Compound & Space group & Case & Functional & ΔE vs. the undeformed cell [meV per atom] & Mean in-plane normal stress in the tension-positive convention [GPa] \\
\hline
Hf2S & P63/mmc & -0.75% biaxial strain in the (11-20) plane & PET-MAD-S 1.6 (machine-learned potential) & 1.325 & -1.455 \\
WMo3N4 & P-3m1 & +2% biaxial strain in the (0001) plane & PET-OMAD-S (machine-learned potential) & 14.07 & 11.14 \\